DFT results

formula & space group & method & density of states within about 0.4 eV of the Fermi energy [states/eV per atom] & mixing enthalpy with respect to C2/m CoGe and C2/m CoSi [meV per atom] \\
\hline
Co4Si3Ge & Cm & r2SCAN & 0.534 & 10.11 \\